First-principles data

formula  symmetry  method  remark  magnetic moment per atom [μB per atom]
LiTaN₂  P6₃/mmc  r²SCAN+rVV10  -  0.00
Li₂ClF₃  C2/m  r²SCAN+rVV10  -  0.00
LiCaOsH₆  I4̄m2  r2SCAN meta-GGA  the magnetic order is undecided  0.00
Li₂Mg₄O₅  R3̄m  HSE06 hybrid DFT  -  0.00
TiOF₂  P4/mmm  r2SCAN meta-GGA  -  0.00
K2LiAlF6  P-3m1  r2SCAN meta-GGA  -  0.00
KTaSiO₅  Pna2₁  r2SCAN meta-GGA  -  0.00
Ta3C2S2  R-3m  r2SCAN meta-GGA  -  0.00
zircon-type TbVO₄  -  r2SCAN meta-GGA  4f moments left out  0.00
Tl₂HfCl₆  Fm3̄m  r²SCAN+rVV10  -  0.00
LiCu2VS4  Fmm2  r2SCAN meta-GGA  -  0.00
CeNiGa  P-62m  r2SCAN meta-GGA  -  0.00
LiClF2  C2  r²SCAN+rVV10  -  0.00
BaTi2O5  Cmmm  r2SCAN meta-GGA  -  0.00
Li₅AlB₄  R3̄m  r2SCAN meta-GGA  -  0.00
YSnSbO6  P321  HSE06 hybrid DFT  -  0.00
LiRuCuSi  F-43m  r2SCAN meta-GGA  -  0.00
CdTlSb  P4/nmm  r2SCAN meta-GGA  -  0.00
Pb₂TiO₄  Imm2  vdW-DF-cx  -  0.00
CsPdCl₃  Ibam  r2SCAN meta-GGA  -  0.00
Li₂PtH₄  P4₂/mnm  r²SCAN+rVV10  -  0.00
NaPdSb  F4̄3m  r2SCAN meta-GGA  -  0.00
CsLaO₂  P6₃/mmc  r2SCAN meta-GGA  -  0.00
BaCu₄Se₃  Cmcm  r2SCAN meta-GGA  -  0.00